| Compound | System | Functional | Remark | Oxygen K-edge absorption threshold shift ΔE relative to the same atom in the absence of the defect [eV] | Shift of the intensity-weighted mean energy of the O K-edge absorption vs. the same atom with the defect absent [eV] |
|---|---|---|---|---|---|
| amorphous InGaZnO4 | O atom (neighbours Ga at 1.95 Å (which has 3 O), Ga at 1.96 Å (5 O), In at 2.06 Å (4 O); 2.37 Å from the defect) at an O vacancy (charge 0; the missing O was bonded to 2 In, 1 Ga and 1 Zn; nearest metals Ga at 1.4 Å, In at 2.0 Å, Zn at 2.5 Å, In at 2.7 Å and Zn at 3.2 Å) | r²SCAN with a full core hole | such values missed their lab check; a learned potential made the glass | -0.99 | 0.14 |